{"compound": "CaRe8Ru47", "space_group": "P-6m2, No. 187", "method": "r²SCAN", "bulk modulus B_0 [GPa]": 327}
{"compound": "Ga2TiIr3O12", "space_group": "Cmmm", "method": "r²SCAN", "bulk modulus B_0 [GPa]": 242}
{"compound": "CdBe4Te5", "space_group": "Pmn21", "method": "r²SCAN", "bulk modulus B_0 [GPa]": 54}
{"compound": "Sc2TaC2Br", "space_group": "P-3m1, No. 164", "method": "r²SCAN", "bulk modulus B_0 [GPa]": 135}